## PdAuSnSb, (11-20)-oriented slab, thickness: approx. 8 Å
optPBE-vdW results
electronic density of states near the Fermi level (within about 0.2 eV): 0.449 states/eV per atom

## Hf3TiIn(001) slab (Cmcm, no. 63), 4.4 Å thick
r2SCAN+SOC results
electronic density of states near the Fermi level (within about 0.2 eV): 1.062 states/eV per atom

## Zr2Ni4InGa(10-10) slab (P-3m1, no. 164), 3.6 Å thick
vdW-DF2 results
electronic density of states near the Fermi level (within about 0.2 eV): 1.149 states/eV per atom

## AgCu7 (P4/mmm)
PBEsol results
electronic density of states near the Fermi level (within about 0.2 eV): 0.287 states/eV per atom
arithmetic mean of the Voigt and Reuss shear moduli: 57.25 GPa
Young's modulus (Voigt–Reuss–Hill average): 153.4 GPa
elastic stiffness constant C11: 255.5 GPa
elastic stiffness constant C12: 85.74 GPa
elastic stiffness constant C13: 142.4 GPa

## MoIr (P4/mmm), (110) surface, 9.7 Å film
PBEsol results
electronic density of states near the Fermi level (within about 0.2 eV): 0.976 states/eV per atom

## CuFeSb, (11-20)-oriented slab, thickness: approx. 8 Å
HSE06 results
electronic density of states near the Fermi level (within about 0.2 eV): 0.319 states/eV per atom
spin polarisation of the electronic states near the Fermi level: 5.63 %
largest atomic spin magnetic moment: 3.248 μB

## CaAg2Ga(11-20) slab (R-3m, no. 166), 11.3 Å thick
PBEsol results
electronic density of states near the Fermi level (within about 0.2 eV): 0.579 states/eV per atom

## TaRh3, (0001)-oriented slab, thickness ≈ 11 Å, Cu substituted for the outermost Rh
HSE12s results
electronic density of states near the Fermi level (within about 0.2 eV): 0.412 states/eV per atom

## HfV2P(110) slab (Cmcm, no. 63), 12.6 Å thick
HSE06 results
electronic density of states near the Fermi level (within about 0.2 eV): 0.412 states/eV per atom

## Hf2ZnSi(100) slab (P2_1/m, no. 11), 9.9 Å thick
BEEF-vdW results
electronic density of states near the Fermi level (within about 0.2 eV): 0.763 states/eV per atom

## CaRuCuSi2 (I-4m2, no. 119)
PBEsol results
electronic density of states near the Fermi level (within about 0.2 eV): 0.549 states/eV per atom
arithmetic mean of the Voigt and Reuss shear moduli: 61.65 GPa
Young's modulus (Voigt–Reuss–Hill average): 157.7 GPa
elastic stiffness constant C11: 182.8 GPa
elastic stiffness constant C12: 74.71 GPa
elastic stiffness constant C13: 91.59 GPa

## Mg2Au3Ag3 (Immm), (100) surface, 9.6 Å film
PBEsol results
remark: doubtful
electronic density of states near the Fermi level (within about 0.2 eV): 0.309 states/eV per atom

## Ti3In (Pm-3m, no. 221)
r2SCAN results
electronic density of states near the Fermi level (within about 0.2 eV): 1.014 states/eV per atom

## TaCu5 (P4/mmm), (110) surface, 3.8 Å film
r2SCAN+D3(BJ)-ATM+SOC results
electronic density of states near the Fermi level (within about 0.2 eV): 0.661 states/eV per atom

## Y2RhGa3, (10-10)-oriented slab, ~14 Å thick, indexed on the ordered crystal's axes, outermost Ga replaced by Pb
mBEEF results
electronic density of states near the Fermi level (within about 0.2 eV): 0.454 states/eV per atom

## Y3C, (11-20)-oriented slab, thickness ≈ 7 Å, La substituted for the outermost Y
PBEsol results
electronic density of states near the Fermi level (within about 0.2 eV): 1.000 states/eV per atom